formula; symmetry; theory; remark; E_form [eV/atom]
Cu2Bi2SnO4SeS; No. 63; DFT (PBEsol); -; -0.9
Mg2CdCu4O7; No. 160; SOGGA; doubtful: it includes the strain energy of another functional's geometry; -1.1
Ga6P2NSb3; P3m1; SevenNet-0 (machine-learned potential); -; -0.1
BaPb2Sc4O9; No. 166; WC; doubtful: it includes the strain energy of another functional's geometry; -3.1
CdSb2; No. 205; TPSS; -; 0.2
NbPt4SSe9; No. 156; rev-vdW-DF2; -; -0.5
AgAuGa2S4; No. 17; PET-OMat-S+D3(BJ) (machine-learned potential); -; -0.5
SrAuSe2; No. 12; DFT-LDA; doubtful: the cells may differ in a second way, such as a distortion that only some of them made, so their differences needn't come from the stated change; -0.8